Calculated properties

formula  case  method  remark  thermodynamic charge transition level ε(-2/-3) referenced to the In$_{0.5}$Ga$_{0.5}$As valence band maximum [eV]
an As vacancy near the interface of Al2O3 on As-terminated In0.5Ga0.5As(001)  3.8 Å into the In0.5Ga0.5As from interface 1, the upper As-terminated (001) face of In0.5Ga0.5As against Al2O3, at a site bonded to 2 Ga + 2 In  r2SCAN  one site in one model; a metastable level in HSE06; the defect moves or rebonds away from this site; includes a wider rearrangement of the stack; not converged with the cell's size; the same calculation in HSE06 missed its lab check  0.11